With r2SCAN meta-GGA, we obtain for crystalline Cu3Ni in contact with a-Al2O3, interfacial oxygen 4.5 nm⁻² (remark: a learned potential made the glass; this method failed its lab check) an effective work function of 6.242 eV.